Calculated properties

## TaSi2 (I4/mmm)
DFT-PBEsol results
lattice constant a: 3.254 Å
lattice constant c: 8.156 Å
density: 9.119 g/cm³
mean distance to the nearest neighbour: 2.665 Å
shortest distance from Ta to another atom: 2.680 Å
experiment: TaSi2 (P6222): density = 9.1 g/cm³ (ceramic, 298 K)

## Sc3InN4 (C2/m, No. 12), under biaxial strain of -1% in the (001) plane
DFT-PBEsol results
lattice constant a: 10.45 Å
lattice constant b: 3.171 Å
lattice constant c: 5.556 Å
density: 5.593 g/cm³
mean distance to the nearest neighbour: 2.207 Å
shortest distance from In to its first shell of neighbours: 2.288 Å